First-principles data

Calculations on ZrVPt6 (P4/mmm) with r2SCAN meta-GGA yield a zirconium 4d occupation number per atom of 2.9, a Zr 4d-band center vs. EF (occupied states) of -3.91 eV, a vanadium 3d occupation number per atom of 3.7, a V 3d-band center vs. EF (occupied states) of -2.14 eV, a platinum 5d occupation number per atom of 9.0 and a Pt 5d-band center vs. EF (occupied states) of -3.75 eV.